Task: estimate the r2SCAN meta-GGA result for the (100) face of cubic titanium osmium germanide (Ti5Os8Ge3) (Pm-3m, No. 221) (remark: may be polar).
Answer: surface energy 3.06 J/m²

Q: What does r2SCAN meta-GGA give for a monoclinic CaSr2Li4Si2N6(101) slab (C2/m, No. 12)?
A: The surface energy is 1.13 J/m².

Q: What does r2SCAN meta-GGA give for trigonal Ni-Zn-Ga compound Ni3ZnGa2 (P-3m1, No. 164)?
A: The bulk modulus is 174 GPa.

Q: What does r2SCAN+rVV10 give for monoclinic B2ONH (C2/m, No. 12)?
A: The shear modulus is 28 GPa and the Young's modulus is 70 GPa.